Computed values

MACE-MPA-0 (machine-learned potential) predicts that ScYAl2O6 [R32] has a heat of formation of -3.36 eV atom⁻¹.
Measurements on unstrained SiC (phase not stated) find an electron mass of 0.6 m_e. r²SCAN gives 19H-SiC [P3m1] (+2.25% biaxial strain in the (11-20) plane) a CBM effective mass of 0.42 m0.